thiophene adsorbed on bare W(110), coverage 0.88 per nm², intact by rev-vdW-DF2 (remark: at best metastable, as a reacted form is lower in r2SCAN+rVV10) → shortest bond from adsorbate C to surface W 2.18 angstrom